Simulation summary

HfSiO<sub>4</sub> (hafnium silicate) (I4<sub>1</sub>/a, no. 88), using the HfGeO<sub>4</sub> cell parameters by GGA-PBEsol → min. optical phonon freq. at Γ (imag. as negative) 131.8 cm⁻¹